{"formula": "CaUSbO2", "sg": "I4mm", "xc": "r2SCAN", "U-projected spin moment magnitude from a calculation with spin-orbit coupling [μB]": 1.24}